First-principles data

Task: estimate the r2SCAN+rVV10 result for a C atom (in C11H19O2; bonded to H and 2 C) of reacted 2,2,6,6-tetramethyl-3,5-heptanedione (enol) (split into C11H19O2 (on Hf) and H (on O)) on hydroxylated (-111) surface of monoclinic HfO2 with 2.3 terminal and 2.3 bridging OH groups per nm² (coverage 0.57 per nm²) (remark: other products may be lower).
Answer: C-H bond distance 1.08 Å, C-C bond length (min) 1.39 Å, maximum C–C bond length 1.41 Å and vertical distance above the highest heavy atom of the adsorbate-free surface 2.3 Å

Q: What does r2SCAN+rVV10 give for a C atom (bonded to H, 2 C and Sc; one of 10 alike) of intact adsorbed ScCp3 on bare Cu(111) (coverage 1.14 per nm²) (remark: partly dissociated, with a bond stretched by over 18%)?
A: The C-H bond distance is 1.08 Å, the C-C bond length (min) is 1.41 Å, the maximum C–C bond length is 1.42 Å, the C-Sc bond distance is 2.46 Å and the vertical distance above the highest heavy atom of the adsorbate-free surface is 4.5 Å.

Task: estimate the r2SCAN+rVV10 result for a C atom (in a molecule with no bond to the surface; bonded to H and 2 N; C-N 1.32 to 1.35 Å) of intact adsorbed 1,2,4-triazole on Si(100)(2×1) with 0.5 ML OH and 0.5 ML H paired on each dimer, with OH confined to one side of the row (coverage 0.85 per nm²) (remark: the surface is metastable, as it has a lower form).
Answer: C-H bond distance 1.08 Å and vertical distance above the highest heavy atom of the adsorbate-free surface 2.1 Å